* SnTlS2 (space group R-3m): DFT (r2SCAN) density 6.47 g/cm³, energy above competing phases 74 meV/atom, cohesive energy 3.24 eV/atom, states at Fermi level 0.64 per eV per atom
* MnCa2O3 (space group P-3m1): r2SCAN+U density 3.97 g/cm³, energy above competing phases 21 meV/atom
* NiPtAl (space group C2/m): DFT-PBE density 11.61 g/cm³, energy above competing phases -5 meV/atom, cohesive energy 5.31 eV/atom, states at Fermi level 0.41 per eV per atom
* Hg (space group I4/mcm): DFT-PBE density 10.28 g/cm³, energy above competing phases -12 meV/atom, cohesive energy 0.18 eV/atom; vs experimental value: Hg (solid, R-3m): density = 14.26 g/cm³ (single crystal, 227 K), cohesive energy = 15.4 kcal/mol, or 0.668 eV per atom